Calculated properties

hafnon (HfSiO$_4$), Mn incorporated on the Hf sublattice (Mn$_{Hf}$), net spin 3 μB at charge 0 and 4 μB at charge -1 by hybrid DFT (HSE06) -> transition level above valence band (0/-1) 1.30 eV, transition level below conduction band (0/-1) 5.94 eV
vanadium on Mo's site in free-standing monolayer MoSi2N4 by dielectric-dependent range-separated hybrid r²SCAN (remark: depends on the cell's size; a charge is only barely stable; such values missed their lab check) -> transition level above valence band (+1/0) 0.07 eV, transition level below conduction band (+1/0) 2.78 eV, transition level relative to the vacuum level (+1/0) -5.96 eV
an extra Rh atom in amorphous SiO2 of low density, mean over cells' lowest sites by r²SCAN+rVV10 on r²SCAN geometries (remark: not checked against measurements; the glass is a bond-switching model) -> transition level above valence band (+2/+1) 0.43 eV, transition level above valence band (+1/0) 3.35 eV, transition level above valence band (0/-1) 4.66 eV
MgZnSe$_2$ in P$\bar{4}$m2, Y incorporated on the Zn sublattice (Y$_{Zn}$), an ordered alloy by DD-RSH-CAM (remark: the carriers may be the host's own; this method missed its lab check) -> transition level above valence band (+1/-1) 3.58 eV, transition level below conduction band (+1/-1) 0.17 eV
additional titanium atom in the amorphous Si$_4$O$_5$N$_2$ matrix, mean over cells' lowest sites by HSE06 on r²SCAN geometries (remark: not checked against measurements; a learned potential made the glass; charge or spin leaves the guest in some cells; an electronic state is unsure) -> transition level above valence band (+3/+2) 0.80 eV, transition level above valence band (+2/+1) 2.07 eV
polar orthorhombic HfO$_2$ in Pca2$_1$, N incorporated on the O sublattice (N$_{O}$), on the O site with 3 Hf neighbours at a mean 2.10 Å, net spin 0 μB at charge +1 and 1 μB at charge 0 by hybrid DFT (HSE06) -> transition level above valence band (+1/0) 1.79 eV, transition level below conduction band (+1/0) 4.30 eV
Ni_W–H_ad complex in free-standing monolayer 2H-WS$_2$ by dielectric-dependent range-separated hybrid r²SCAN (remark: such values missed their lab check) -> transition level above valence band (+1/0) 0.92 eV, transition level below conduction band (+1/0) 2.01 eV, transition level relative to the vacuum level (+1/0) -5.51 eV, transition level above valence band (0/-1) 1.70 eV, transition level below conduction band (0/-1) 1.23 eV, transition level relative to the vacuum level (0/-1) -4.73 eV
ZnTe, Sn incorporated on the Zn sublattice (Sn$_{Zn}$), in its lowest form at each charge by hybrid DFT (HSE06) (remark: not checked against measurements) -> transition level above valence band (+2/+1) 0.72 eV, pressure coefficient of the transition level's height above the valence band (+2/+1) 0 meV/GPa, pressure coefficient of the transition level's depth below the conduction band (+2/+1) 110 meV/GPa